{"compound": "hydroxylated w-ZnO(0001) with a bridging OH coverage of 5.6 nm⁻²", "system": "Si atom (bonded to N and 3 C) of intact adsorbed SiMe3(NMe2), coverage 0.92 per nm²", "method": "r2SCAN on r2SCAN+rVV10 geometries", "remark": "the slab has an unscreened polarization field; a bond of the surface opens", "Bader charge of Si (ground state) [e]": 2.85, "Bader charge of Si (with the core hole, counting its charge) [e]": 2.06, "adsorbate's gain of Bader electrons with the core hole (which overstates the charge transfer)": 0.13}
{"compound": "β-Si3N4 (0001) surface without adsorbates", "system": "Si atom (in Cl2Si; bonded to 2 Cl, and to 3 N of the surface) of the adsorbed product of the step SiCl3* → SiCl2* + Cl* (earlier: Si2Cl6 dissociates at its bond to SiCl3; SiCl3 = trichlorosilyl), coverage 0.67 per nm²", "method": "r2SCAN on r2SCAN+rVV10 geometries", "remark": "the surface is metastable, as it has a lower form; the product may have lower forms", "Bader charge of Si (ground state) [e]": 2.91, "Bader charge of Si (with the core hole, counting its charge) [e]": 2.32, "adsorbate's gain of Bader electrons with the core hole (which overstates the charge transfer)": 0.87}
{"compound": "an extra Si atom in amorphous Ru50Zr50", "system": "relaxed from the largest voids, mean over sites", "method": "r2SCAN", "remark": "a learned potential made the glass", "Bader charge of Si (at rest) [e]": -0.83, "Bader volume of Si (at rest) [Å³]": 18.3, "magnetic moment of Si (at rest) [μB]": 0, "distance from Si to its nearest atom (at rest) [Å]": 2.40}
{"compound": "4H-SiC slab with a bare (11-20) face", "system": "Si atom (bonded to 3 C and N) of intact adsorbed SiMe3(NMe2), coverage 0.93 per nm²", "method": "r2SCAN on r2SCAN+rVV10 geometries", "remark": "at best metastable, as a reacted form is lower", "Bader charge of Si (ground state) [e]": 2.81, "Bader charge of Si (with the core hole, counting its charge) [e]": 1.89, "adsorbate's gain of Bader electrons with the core hole (which overstates the charge transfer)": 0.16}
{"compound": "bare GaN(10-10) surface", "system": "Si atom (bonded to 2 H and 2 I) of intact adsorbed SiH2I2, coverage 1.01 per nm²", "method": "r2SCAN on r2SCAN+rVV10 geometries", "remark": "at best metastable, as a reacted form is lower; less sure, as electrons probably drifted into a level that the hole pulls down", "Bader charge of Si (with the core hole, counting its charge) [e]": 0.97, "adsorbate's gain of Bader electrons with the core hole (which overstates the charge transfer)": 0.31}
{"compound": "HfO2(-111) (monoclinic, hydroxylated, 2.3 terminal OH nm⁻² + 2.3 bridging OH nm⁻²)", "system": "Si atom (in C5H12CuSi; bonded to 4 C) of the adsorbed product of the step O-H* + Cu(hfac)(vtms) → O-Cu(vtms)* + Hhfac (vtms = vinyltrimethylsilane), coverage 0.76 per nm²", "method": "r2SCAN on r2SCAN+rVV10 geometries", "remark": "the product may have lower forms", "Bader charge of Si (ground state) [e]": 2.79, "Bader charge of Si (with the core hole, counting its charge) [e]": 1.85, "adsorbate's gain of Bader electrons with the core hole (which overstates the charge transfer)": 0.13}
{"compound": "Si(100)-(2×1) with one OH and one H coadsorbed on each dimer in a non-alternating arrangement along the row", "system": "Si atom (in Cl4Si2; bonded to Cl and Si, and to 2 O of the surface) of the adsorbed product of the step O-H* + O-Si(SiCl3)Cl2* → (O)2Si(SiCl3)Cl* + HCl (earlier: Si2Cl6 binds at O-H and loses Cl as HCl; SiCl3 = trichlorosilyl), coverage 0.85 per nm²", "method": "r2SCAN on r2SCAN+rVV10 geometries", "remark": "the surface is metastable, as it has a lower form; the product may have lower forms", "Bader charge of Si (ground state) [e]": 2.48, "Bader charge of Si (with the core hole, counting its charge) [e]": 1.93, "adsorbate's gain of Bader electrons with the core hole (which overstates the charge transfer)": 0.42}